DFT results

WMo2S5Te (Cm), nanosheet, thickness of 3 layers by rVV10 (remark: doubtful) => WF 3.9 eV